Simulation summary

LDA predicts that tetragonal Nb2Ti2W2Zn [No. 107] has a magnetic moment of 0.00 μB/atom.
r2SCAN+D4 gives monoclinic HgS4Sb2 [No. 12] a magnetic moment of 0.00 μB/atom.